Calculated properties

| Crystal | Case | Theory | Remark | Integrated IR absorption intensity per cell, polarised along the surface normal [km/mol] |
|---|---|---|---|---|
| amorphous SiO2 with 4.1 OH per nm² | band of the O-H stretch of hydrogen-bonded OH bonded to Si (the lower in wavenumber of 2 such; one mode per cell) at the reacting site after the step O-H* + SiMe3Cl → O-SiMe3* + HCl, 1.5 nm² cell | r²SCAN+rVV10 | not checked against measurements; one small patch, and a learned potential made the glass; the product may have lower forms | 0.1 |
| Si(001)-(2×1) slab with the remaining surface sites passivated by hydrogen | band of the Ge-H stretch of GeH2 bonded to two Si (the higher in wavenumber of 2 such; one mode per cell) at the reacting site before the step Cl* + H* → HCl(g) (with one atom from each of two neighbouring top atoms that aren't dimerised (GeH-Cl and GeH-H); each site atom also has an outer H), 2.4 nm² surface cell | PBEsol | not checked against measurements | 1.0 |